Sc₃AgIn₂ in P-3m1, (10-10) surface plane, t_film = 8.5 Å by DFT-HSE06 → work function φ 3.61 eV
FeGeOS in P212121 by DFT-PBEsol → min. optical phonon freq. at Γ (imag. as negative) 65.76 cm-1
TaNb₂MoC₂ in P3m1, Si-on-C substitution (next to 6 Nb), substituted fraction x = 1/8 by optPBE-vdW → density of states within about 0.4 eV of the Fermi energy 0.438 states/eV per atom
D022 TaAl₃ in I4/mmm, Ag-on-Ta substitution, substituted fraction x = 1/9 by HSEsol+SOC → density of states within about 0.4 eV of the Fermi energy 0.162 states/eV per atom
InGaAl2N4 in I-42m, Sn substituting for Al, 1 in 8 by SOGGA → computed largest energy gap near the Fermi level 1.418 eV, computed occupied-unoccupied gap 0.000 eV
Rh₂Pd in I4/mmm by PET-MAD-S 1.6 (machine-learned potential) → VRH shear modulus G 108.5 GPa, Young's modulus E in the Hill approximation 280.2 GPa, C11 382.5 GPa, C12 116.4 GPa, C13 175.5 GPa, C33 319.2 GPa
CdZn4Se2Te3 in R3m, (11-20) surface, 8.4 Å film by HISS → electron affinity (EA) 3.36 eV
Zr4ZnSb in P4/mcc, (101) surface, 6.5 Å film by SG4 → work function φ 3.58 eV
Sn₂GeSi₁₁ in Cm, neutral Si monovacancy (site 3 of 11), 42 atoms per supercell by DFT-PBEsol → mean radial displacement of the defect's first coordination shell (positive outward) -0.476 Å, max. displacement of host atoms 2.010 Å
Ca4Pt4Si3Ge in R3 by DFT-PBEsol → density of states within about 0.4 eV of the Fermi energy 0.294 states/eV per atom, VRH shear modulus G 15.88 GPa, Young's modulus E in the Hill approximation 44.91 GPa, highest Γ-point phonon frequency of the simulation cell 423.3 cm-1, energy of mixing ΔE_mix (reference states: CaPtSi and CaPtGe, both in space group P213) -2.347 meV/atom, Poisson's ratio (Voigt–Reuss–Hill average) 0.414
Mg₂Ag₂In in P4/mbm by r²SCAN+D3(BJ)-ATM (remark: doubtful) → density of states within about 0.4 eV of the Fermi energy 0.248 states/eV per atom
KAu₃Sn₃ in Pmmn by DFT-r2SCAN → density of states within about 0.4 eV of the Fermi energy 0.322 states/eV per atom
GeC₇ in Cm by RPA@r²SCAN → alloy formation energy referenced to the P63/mmc phases of germanium and carbon 641.4 meV/atom
MgScHf in P4/nmm, (100) surface plane, t_film = 7.9 Å by WC → work function φ 2.66 eV
TlHgInCl6 in P312 by DFT-PBEsol → static dielectric constant ε_0 11.3
RuRh₃Co₂ in P3m1, (11-20) surface plane, t_film = 7.9 Å by DFT-PBEsol → density of states within about 0.2 eV of the Fermi energy 1.480 states/eV per atom, degree of spin polarisation around E_F -13.81 %, largest atomic spin magnetic moment 1.947 Bohr magnetons